Calculated properties

* InGa2NpI6 [R3]: r2SCAN+U local magnetic moment on Np 3.86 Bohr magnetons
* GaPtRhMn [I-4m2]: r2SCAN meta-GGA Bader volume averaged over Mn sites 9.9 Å^3, Bader volume averaged over Rh sites 16.4 Å^3, Bader volume averaged over Pt sites 19.0 Å^3, Bader volume averaged over Ga sites 11.2 Å^3